Simulation summary

crystal & symmetry & functional & ΔH$_f$ [eV/atom] \\
\hline
AgHf$_4$S$_8$ & No. 216 & r²SCAN & -1.6 \\
Ba$_6$AgAu$_2$P & No. 146 & r²SCAN & -0.6 \\
Rb$_2$Ag$_2$PaSe$_4$ & No. 12 & r2SCAN+rVV10 & -1.2 \\
K$_2$LiUTe$_4$ & No. 10 & r2SCAN+rVV10 & -1.1 \\
Sr$_4$NiRh$_3$O$_{12}$ & No. 229 & r2SCAN+U & -1.9 \\
ordered Hf$_{1.5}$Ti$_{0.5}$N & No. 38 & r²SCAN & -1.4 \\
LuP3O9 & Cc & r²SCAN & -2.7 \\
Ca2TiPt3Si4 & P-4m2 & r²SCAN & -0.9 \\